First-principles data

[HSE06] PbBrCl (P4/nmm): calculated lowest direct bandgap = 3.94 eV
[r2SCAN] BiO(HCO2) (Cmme): atomic volume = 13 Å³/atom
[r2SCAN, for one domain at 0 K] Li2BaGeSe4 (I-42m): magnitude of the longitudinal piezoelectric coefficient d33 along c = 0.0 pC/N
[HSE06] KGe3NbO9 (P-6c2): calculated band gap = 5.1 eV
[PBE+D3] TiAs2S2 (R-3m): atomic volume = 19 Å³/atom
[r2SCAN+D4] Cu3Ga3Se4Br4 (I222): density = 5.04 g/cm³, E_compound − E_competing phases = 5 meV atom⁻¹
[r2SCAN+rVV10] ordered KI1.5Br0.5 (C2/m): heat of formation = -1.2 eV/atom
[r2SCAN] Sc2Zr4Ir3Al (P4/mbm): heat of formation = -0.7 eV/atom
[r2SCAN+rVV10] MoSn5Se2 (P-3m1): E_coh per atom = 3.78 eV/atom, DOS at EF = 0.336 per eV per atom
[PBEsol] Nb6SnBi (221) (Pm-3): surface energy per unit area = 2.1 J m-2
[r2SCAN with independent particles and rev-vdW-DF2's gap, where absorption reaches 1 per μm] NaSnN (P63mc) (remark: by direct transitions alone, 0.43 eV above the indirect gap): optical absorption edge taken at α = 1 μm⁻¹ = 1.46 eV
[r2SCAN] HgPbBi (P-6m2): density = 11.35 g/cm³, E_compound − E_competing phases = 67 meV atom⁻¹, E_coh per atom = 1.79 eV/atom, DOS at EF = 0.47 per eV per atom